formula & symmetry & functional & result \\
\hline
CrRhPt14 & P4/mmm & r2SCAN + SOC & magnetic anisotropy constant -0.20 MJ/m³; magnetic anisotropy energy -0.31 meV per magnetic atom \\
ZnNiMn$_{4}$N$_{2}$ & P$\bar{6}$m2, #187 & r2SCAN + SOC & magnetic anisotropy constant 0.36 MJ/m³; magnetic anisotropy energy 0.051 meV per magnetic atom \\
Fe2Pt3Cu & P4/mmm & r2SCAN + SOC & magnetic anisotropy constant 6.29 MJ/m³; magnetic anisotropy energy 1.6 meV per magnetic atom; magnetic anisotropy field 15 T; magnetic hardness parameter 2.67; bound on the energy product 221 kJ/m³; spin magnetisation 1.05 T \\
MnSc$_{2}$ & I4/mmm, #139 & r2SCAN + SOC & magnetic anisotropy constant -0.22 MJ/m³; magnetic anisotropy energy -0.090 meV per magnetic atom; spin magnetisation 0.39 T \\